Computed values

Within B3LYP, D024 TiNi3 is found to have a bulk elastic modulus of 193 GPa.